Calculated properties

According to DFT-LDA, an ultrathin sheet of ordered BiSbS0.5Te2.5 (P2/m) (1 layer) has an EA of 4.52 eV.
At the HSE06 hybrid DFT level, CoCu2Ca2O2S2 (I4/mmm) (remark: doubtful) shows a net magnetization of 0.33 Bohr magnetons per atom.
According to HSE06 hybrid DFT, a neutral Cd vacancy defect (next to 4 S) in Cd3Pb3S4Se2 (Cm) (36-atom cell, from the pure elements) (remark: doubtful: it includes the strain energy of another functional's geometry) has a defect formation enthalpy ΔHf of 2.26 eV.
At the DFT-LDA level, Pt4SSe5Te2 (Pm) (remark: doubtful) shows a DOS within ~0.4 eV of EF of 0.307 states/eV per atom.